First-principles data

* diamond cubic Si (No. 227), O-S pair (O(i)–S(Si)), charge +1, spin 1/2, about C1 symmetry, nucleus: Si with 4 Si at 2.35 to 2.36 Å, 5.75 Å from the atom with the most spin: r2SCAN on HSE06 geometries net spin on the atom (in its Voronoi cell) 0.019 electrons